First-principles data

When Ba2CuO3 (Immm) (biaxial ε∥ = +1.5%, (001) plane) is calculated with r2SCAN, the a-axis lattice constant is 3.858 Å, the b lattice parameter is 4.179 Å, the c lattice constant is 12.91 Å, the crystallographic density Dx is 6.164 g cm⁻³, the nearest-neighbor distance averaged over all atoms is 2.191 Å and the d_min(O–first shell) is 1.902 Å.
When Rb2LiAlF6 (P-3m1) is calculated with LDA, the electron effective mass m* is 0.53 m0.